Within GGA-PBEsol, GaAl$_2$Ir$_3$Sr$_3$Ba$_3$ in No. 8 is found to have a mean atomic volume of 34 A^3/atom.